First-principles data

Compound & Space group & Case & Method & Remark & Result \\
\hline
tetragonal (P42/nmc) Hf0.5Zr0.5O2 with Gd on 3.12% of the cation sites and F on 1.56% of the anion sites & - & stress-free, one quasi-random Zr16Hf15GdO63F cell & PBEsol & not checked against measurements & average high-frequency dielectric constant ε$_{∞}$ 5.33 \\
alpha-Al$_{2}$O$_{3}$ & #167 & In replacing Al (In$_{\mathrm{Al}}$), charge 0, atom: Al with 6 O at 1.86 to 1.96 Å, 3.7 Å from the defect & r2SCAN & - & Al Bader charge q (ground state) 2.51 e; defect-induced change in the Bader charge on aluminum 0.00 e \\
isolated system of one neutral hydrogen atom and one neutral fluorine atom & - & lowest-energy state found, μ > 0 for F(δ+) polarity & scalar-relativistic r²SCAN & - & dipole moment at a separation of 0.05 Å -0.08 D; dipole moment at a separation of 0.07 Å -0.16 D; dipole moment at a separation of 0.1 Å -0.31 D; dipole moment at a separation of 0.125 Å -0.44 D; dipole moment at a separation of 0.15 Å -0.55 D; dipole moment at a separation of 0.2 Å -0.74 D \\
Ta & Im-3m & jump of one solute Fe atom into a neighboring Ta vacancy, 2.86 Å jump with fractional vector 0.5, 0.5, 0.5 & r2SCAN & not checked against measurements & activation barrier for the jump 0.82 eV \\
D023 Al3Zr(114) / 7 atomic planes of N-terminated rock-salt TiN(111) / D023 Al3Zr(114) junction & - & bottom/middle/top, coincidence cell of 1:8:1 surface cells, strained by ≤ 3.6%, parallel close-packed rows, top and bottom leads aligned & LAK + Landauer transport & the same calculation in r2SCAN missed its lab check on sharp joins of pure metals; an idealized interface & specific resistance 3.84 fΩ m²; average electron reflection coefficient 59.1 %; Landauer G/A 0.1539 ×10¹⁵ S/m² \\
sinoite (Si$_{2}$ON$_{2}$) & - & Gd replacing Si (Gd$_{\mathrm{Si}}$), growth conditions chosen to minimise the dopant's formation energy, chemical potentials of -3.93 eV (Gd) and -1.6 eV (Si) referenced to the elements & r²SCAN with HSE06 band edges & not converged with the cell's size; the guest's 4f shell is frozen; not checked against measurements & defect formation energy ΔH$_{D}$,q (q = +2, E$_{F}$ = E$_{V}$) 5.31 eV; defect formation energy ΔH$_{D}$,q (q = +1, E$_{F}$ = E$_{V}$) 5.83 eV; defect formation energy ΔH$_{D}$,q (q = -1, E$_{F}$ = E$_{V}$) 7.37 eV; E$_{form}$ (E$_{F}$ at midgap) 4.07 eV \\
adsorbed AlCl on the (111) surface of iridium & - & 1.03 nm² surface supercell & optB88-vdW//rev-vdW-DF2 & not checked against measurements; lies above a mixture of thinner and denser layers in rev-vdW-DF2 & mean adsorption energy per adsorbate at 2.9 per nm² (negative values mean binding) -3.55 eV; mean adsorption energy per adsorbate at 3.9 per nm² (negative values mean binding) -3.54 eV; mean adsorption energy per adsorbate at 4.8 per nm² (negative values mean binding) -3.54 eV; mean adsorption energy per adsorbate at 6.8 per nm² (negative values mean binding) -3.60 eV \\
TaC & #225 & Si replacing Ta (Si$_{\mathrm{Ta}}$), chemical-potential range limited by precipitation of the pure elements or by vacancies forming spontaneously, without other compounds as competing phases & RPBE on r²SCAN geometries & not checked against measurements & E$_{sol}$(Si), Ta-rich, μ_Si = E$_{bulk}$(Si) 2.41 eV; E$_{sol}$(Si), C-rich, μ_Si = E$_{bulk}$(Si) 2.00 eV \\
gas-phase dissociation SnMeCl3 → SnCl3 + CH3 & - & - & r²SCAN-D4//ωB97X-D3(BJ) & not checked against measurements & bond cleavage energy at 0 K 2.60 eV \\
hydrolytic Si–O cleavage facilitated by aqueous F⁻ in a Si(OH)$_{2}$F-OSiH$_{3}$ cluster representing SiO$_{2}$ & - & with 3 extra explicit water molecules and 1 M etchant, via an associative route & r²SCAN-D4/SMD//B3LYP-D4 & this method missed its lab check & overall free-energy barrier ΔG‡ (25 °C, largest climb from the reactants or any earlier minimum) 42.6 kJ/mol; base-10 logarithm of the per-bond Eyring rate in s⁻¹ at 25 °C and an etchant concentration of 1 mol L⁻¹ 5.3 \\
ZrSiO4 & I41/amd & interstitial W, in the growth that favours it most, with chemical potentials relative to the elements of 0 eV for W & r²SCAN with HSE06 band edges & a lower state may be missing; an unsure finite-size correction; not checked against measurements & defect formation energy ΔH$_{D}$,q (q = +6, E$_{F}$ = E$_{V}$) -9.88 eV; defect formation energy ΔH$_{D}$,q (q = +5, E$_{F}$ = E$_{V}$) -8.54 eV; defect formation energy ΔH$_{D}$,q (q = +4, E$_{F}$ = E$_{V}$) -5.49 eV; defect formation energy ΔH$_{D}$,q (q = +3, E$_{F}$ = E$_{V}$) -3.40 eV \\
the aqueous reaction H2O + Ge(OH)(GeH3)2(SiH3) → GeH4 + Ge(OH)2(GeH3)(SiH3) & - & undissociated molecules at 1 mol/L in pure water, no explicit solvent & PBE0-D3(BJ)/SMD//B3LYP-D4 & checked against only a few measurements & ΔG$_{rxn}$ at 25 °C 1.7 kJ/mol \\
SiH2 adsorbed on bare Ge(100), with buckled dimers (p(2×2)) & - & coverage 0.78 per nm², intact & HSE06-D3//r²SCAN+rVV10 & the same calculation in r2SCAN+rVV10 missed its lab check & adsorption energy E$_{ads}$ (negative = exothermic) -3.12 eV \\
amorphous SiO$_{2}$ surface with a free OH density of 1.4 nm⁻² & - & one impact of a neutral 25 eV H atom, incident along the normal, aimed at a point 0.1 Å from the highest Si atom, on a line that passes 1.28 Å from O at the top and 1.96 Å from H 0.1 Å above the top, slab at 0 K, depths below the host's highest atom, negative above it & r²SCAN molecular dynamics & the pseudopotentials make the closest collision's repulsion too low; one trajectory, not a mean; a learned potential made the glass & projectile's kinetic energy 5.7 fs into the simulation 17.31 eV; projectile's kinetic energy 6.8 fs into the simulation 21.20 eV; projectile's kinetic energy 7.7 fs into the simulation 21.90 eV; projectile's kinetic energy 8.7 fs into the simulation 22.05 eV; projectile's kinetic energy 9.7 fs into the simulation 22.06 eV \\
InGaZnO$_{4}$ in the amorphous state & - & O atom (bonded to 4 In; 3.58 Å from the defect) at an O vacancy (charge 0; the missing O was bonded to 1 In, 1 Ga and 1 Zn; nearest metals In at 1.8 Å, Zn at 1.9 Å, Ga at 2.3 Å, In at 2.9 Å and In at 3.5 Å) & r2SCAN & not checked against measurements; a learned potential made the glass; with the core hole its sign may differ & O 1s XPS binding energy shift (initial-state approximation) referenced to the mean of all O sites in the defect-free film 0.42 eV; defect-induced initial-state shift in the O 1s binding energy of the same atom 0.01 eV \\
CuAu-I ordered InGaAs$_{2}$ & - & H–C defect pair (H$_{\mathrm{i}}$–C$_{\mathrm{As}}$), In and Ga in alternate (001) planes (the real alloy is mostly random), charge 0, atom: Ga with 1 C at 2.00 Å and 3 As at 2.48 to 2.54 Å, 2.0 Å from the defect & PBEsol ΔSCF on r²SCAN geometries & such values missed their lab check, which had only other elements; one k-point can split like atoms by about 0.3 eV & Ga 2p BE shift vs. pristine crystal -0.25 eV \\